DFT results

[PBEsol on HSE06 geometries] monoclinic zirconium oxide, Fe_Zr defect, charge +1, spin 5/2, about C1 symmetry, nucleus: Zr with 7 O at 2.04 to 2.29 Å, 3.15 Å from the atom with the most spin (remark: hardly checked against measurements for such a metal; not a gapped ground state in this method; the isotropic part lacks core polarization): axial ⁹¹Zr hyperfine coupling b (A∥ = a + 2b) = -0.60 MHz
[DD-PBE0 on HSE06 geometries] ordered Hf0.5Zr0.5O2 (Pc, no. 7), F_O defect, polar orthorhombic phase, Hf and Zr in alternate (001) planes, charge 0, spin 1/2, on the O site with 1 Hf and 2 Zr at a mean 2.11 Å, about C1 symmetry, nucleus: Zr with 7 O at 2.07 to 2.22 Å, 3.33 Å from the atom with the most spin (remark: hardly checked against measurements for such a metal; the orbital term is left out, and may be large; the isotropic part lacks core polarization): axial ⁹¹Zr hyperfine coupling b (A∥ = a + 2b) = -3.32 MHz